Simulation summary

PtTi (space group R-3m); RPA@r²SCAN (remark: doubtful: it includes the strain energy of another functional's geometry); E_f -0.56 eV atom⁻¹